DFT results

Compound & Space group & Functional & Result \\
\hline
Bi2SSe2 & R-3m & HSE06+D3 & lattice constant a 4.085 Å; lattice constant c 29.17 Å; density 7.185 g/cm³; mean distance to the nearest neighbour 2.859 Å \\
MgBe2Zn2S5 & R3m & r2SCAN & lattice constant a 3.695 Å; lattice constant c 45.89 Å; density 3.061 g/cm³; mean distance to the nearest neighbour 2.218 Å \\
Y$_3$N$_2$ & #166 & r²SCAN+D3(BJ) & lattice constant a 3.473 Å; lattice constant c 26.25 Å; density 5.356 g/cm³; mean distance to the nearest neighbour 2.390 Å \\
La$_3$Au$_2$Zn & #123 & r2SCAN & lattice constant a 3.778 Å; lattice constant c 11.21 Å; density 9.095 g/cm³; mean distance to the nearest neighbour 3.252 Å; mean distance from La to its 8 nearest neighbours 3.260 Å \\